Calculations on LaIn2 (P6/mmm) with r²SCAN yield a ρλ product along the least favorable axis of 20.7 ×10⁻¹⁶ Ω m².
Calculations on LaPtAl (P-62m) with r²SCAN yield a ρλ product along the least favorable axis of 26.8 ×10⁻¹⁶ Ω m².
Calculations on Zr5Nb (Cmmm) with r²SCAN yield a ρλ product along the least favorable axis of 11.6 ×10⁻¹⁶ Ω m².
Calculations on Hf6PtSn2 (P-62m) with r²SCAN yield a ρλ product along the least favorable axis of 53.0 ×10⁻¹⁶ Ω m².